| crystal | symmetry | system | experiment | method | remark | result |
|---|---|---|---|---|---|---|
| La4RuCu | Cmmm | - | - | r²SCAN | - | density 5.961 g/cm³; mean distance to the nearest neighbour 2.821 Å; lattice constant a 9.361 Å; lattice constant b 9.752 Å; lattice constant c 4.396 Å; mean distance from the Cu site to its 6 nearest neighbours 2.958 Å |
| Ga2H2IBr3 | P3m1 | - | - | HISS | - | calculated band gap 0.00 eV |
| cadmium magnesium zinc selenide (Cd2Mg2ZnSe5) | R3m | - | - | GGA-PBEsol | - | volume 26.2 Å³/atom |
| fluorite titanium dioxide | Fm-3m | - | - | PET-OMat-S (machine-learned potential) | - | lowest optical phonon at the zone centre (negative if imaginary) -48.49 cm⁻¹ |
| Cd2BN2Cl | C2/c | - | - | r²SCAN | - | volume 17.4 Å³/atom |
| Fe2AlGe | P4/mmm | - | - | PET-OMat-S (machine-learned potential) | - | energy of formation -0.21 eV/atom |
| calcium molybdenum oxide (Ca2MoO5) | C2 | under an applied pressure of 9 GPa | - | HSE | - | calculated smallest direct gap 4.698 eV |
| wurtzite-derived orthorhombic zinc tin nitride | Pna21 | - | - | PET-MAD-S 1.6 (machine-learned potential) | - | highest zone-centre vibration of the computed cell 662.1 cm⁻¹ |
| ZnPbHg2SeTe3 | Pmm2 | - | - | MACE-MPA-0 (machine-learned potential) | - | energy of formation -0.26 eV/atom |
| CV2 | P-3m1 | uniaxial strain ε = -2.4% along [11-20] | unstrained VC0.5 (alloy, orthorhombic, Pbcn): band gap = 0 eV (a metal, no gap) | HSE | - | calculated band gap 0.00 eV |
| iridium nitride (Ir4N) | Pm-3m | - | - | SevenNet-l3i5 (machine-learned potential) | - | lowest optical phonon at the zone centre (negative if imaginary) -57.83 cm⁻¹ |
| SnPt2SSe5 | P3m1 | - | - | r²SCAN+rVV10 | - | calculated band gap 0.30 eV |
| calcium magnesium telluride (Ca2MgTe3) | Cmcm | - | - | GGA-PBEsol | - | mean electronic relative permittivity 5.589; long-wavelength refractive index (mean over directions) 2.364 |
| ZnGePAs | Cc | - | - | GGA-PBEsol | - | volume 21.0 Å³/atom |
| Ta2Au2In | I4/mmm | on the lattice of Ta2Rh2In | - | vdW-DF-cx | - | density of states within about 0.2 eV of the Fermi level 0.975 states/eV per atom |
| AgSbO2 | C2/c | - | - | vdW-DF2 | - | volume 19.6 Å³/atom |
| Ta2TiCo9 | P-3m1 | - | - | EAM (force field) | - | shear modulus (Hill average) 72.04 GPa; Young's modulus (Hill average) 192.4 GPa; highest zone-centre vibration of the computed cell 340.6 cm⁻¹; energy of mixing from TiCo3 and TaCo3 in the Pm-3m structure -0.545 meV/atom; Poisson's ratio (Hill average) 0.335; longitudinal speed of sound in a polycrystal 5.277 km/s |
| Zn7S2Te5 | R3m | - | - | DFT-LDA | - | energy of formation -0.51 eV/atom |
| CdY2ScN | P4/mmm | - | - | r²SCAN | - | energy of formation -1.04 eV/atom |
| Hf-Co compound Hf2Co | P-3m1 | - | - | optB88-vdW | - | density of states within about 0.2 eV of the Fermi level 1.166 states/eV per atom |
| Mg5ZnS2Se2Te2 | P1 | - | - | PET-OMAD-S (machine-learned potential) | - | lowest optical phonon at the zone centre (negative if imaginary) 45.25 cm⁻¹ |
| Pb2SSe | I41/amd | - | - | optB88-vdW | without LO-TO splitting | top optical phonon 167 cm-1 |
| Zr2Pt2GaSb | I-42d | - | - | SCAN0 | - | calculated band gap 2.25 eV |
| BaPdLiGa | R3m | - | - | PET-OMat-S (machine-learned potential) | - | volume 25.4 Å³/atom |
| tetragonal hafnium oxide | - | -2.4% isotropic strain within the (001) plane | unstrained HfO2 (phase not stated): refractive index = 1.95 (infrared) | HSE06+BSE | - | refractive index at 589 nm with excitons 2.246 |
| Br2ICl | C2/m | +1.5% biaxial strain in the (001) plane | - | rVV10 | doubtful: it relaxed to a cell whose proportions differ from the given one's by over 8% | volume 32.7 Å³/atom |
| Zr3CoZn2 | P4/mmm | - | - | PBEsol+DMFT | not the ground state | largest lasting moment of a d shell in the paramagnet 0.519 μB; largest instantaneous moment of a d shell 1.532 μB; mass enhancement of the quasiparticles 1.334 |
| arsenic triselenide | C2/m | -1.5% strain along [010], no Poisson relaxation | unstrained As2Se3 (phase not stated): smallest direct gap = 2.2 eV (single crystal, optical absorption and photoconduction) | PBE0 | - | calculated smallest direct gap 1.710 eV |
| K2TeO4 | I4/mmm | - | - | AFQMC | - | cohesive energy 3.674 eV/atom |
| Y3AuAl3Si2 | P-62m | - | - | r²SCAN+SOC | - | density of states within about 0.2 eV of the Fermi level 0.474 states/eV per atom |
| cadmium mercury oxide (CdHg3O4) | Pm | +1% isotropic strain within the (010) plane | - | optB86b-vdW | - | volume 15.8 Å³/atom |
| MgHg2ZnTe4 | Pmm2 | - | - | r²SCAN | - | mean electron mass 0.07 m_e |